Within rev-vdW-DF2, Mg2Pb2SSeTe2 (space group P4mm) is found to have a formation energy per atom of -0.7 eV per atom.

MgGe2HfO5 (space group P3m1) was studied in LDA (remark: doubtful: it includes the strain energy of another functional's geometry), where its formation energy per atom equals -2.2 eV per atom.

Ag₂Ga₂SSe₃ (space group P3m1) was studied in LDA (remark: doubtful: it includes the strain energy of another functional's geometry), where its formation energy per atom equals -0.1 eV per atom.

Within PBE, TaWS₄ (space group P-6m2) (remark: doubtful: it includes the strain energy of another functional's geometry) is found to have a formation energy per atom of -0.9 eV per atom.

Au₄Ag₅Sn₃ (space group P3m1) was studied in PBEsol, where its formation energy per atom equals -0.1 eV per atom.

D022 NbPd₃ (space group I4/mmm) was studied in PBE, where its formation energy per atom equals -0.4 eV per atom.

Within PBE, MgPb₂SSe₂ (space group P-3m1) is found to have a formation energy per atom of -0.8 eV per atom.

Al₅BAs₆ (space group P3m1) was studied in LAK, where its formation energy per atom equals -0.4 eV per atom.

Within PBEsol, Mg2HgIn2Ga (space group Pm) is found to have a formation energy per atom of -0.1 eV per atom.

Within MACE-MPA-0 (machine-learned potential), fluorite-type RuO₂ is found to have a formation energy per atom of -0.9 eV per atom. In the lab, RuO2 (P42/mnm) shows a formation enthalpy of -72.8 kcal/mol (298 K).

Cs3TlCl6 (space group Fm-3m) was studied in PBE+D3(BJ), where its formation energy per atom equals -1.6 eV per atom.

Within PBEsol, perovskite NaSbO₃ (space group Pnma) (Pnma starting geometry) is found to have a formation energy per atom of -1.6 eV per atom.